Calculated properties

## wurtzite GaN, defect pair of Be on the Ga site and Fe on the Ga site (BeGa–FeGa), lowest-energy structure taken separately for each charge
hybrid DFT (HSE06) results
remark: not checked against measurements
ΔE_f (q = -1, E_F = E_VBM) at a hydrostatic volume change ΔV/V_0 = -1.5%: -116 meV
ΔE_f (q = -1, E_F = E_VBM) at a hydrostatic volume change ΔV/V_0 = +1.5%: 107 meV
ΔE_form (-2% biaxial strain, (001) plane, q = -1, E_F at VBM): -320 meV
ΔE_form (+2% biaxial strain, (001) plane, q = -1, E_F at VBM): 105 meV
strain-induced shift in formation energy for the lowest-energy defect orientation, uniaxial stress along [100], -1% strain, q = -1, E_F = E_VBM: -90 meV
strain-induced shift in formation energy for the lowest-energy defect orientation, uniaxial stress along [100], +1% strain, q = -1, E_F = E_VBM: 8 meV